first transition state in the aqueous cleavage of the Si-P bond of SiH2(OH)-PH2 (a cluster model of phosphorus-doped silicon) by OH⁻ with N(CH3)4⁺, 3 further explicit waters, etchant at 1 mol/L, its parts already together, associative path; at this point: Si-O forms and H transfer | ωB97M-V/SMD//B3LYP-D4 | Si-P Wiberg bond order (bond to the leaving group): 0.93 | intrinsic atomic orbital charge on the central Si: 0.99 e | intrinsic atomic orbital charge on the leaving P: -0.19 e | Si-O Wiberg bond order (forming bond): 0.15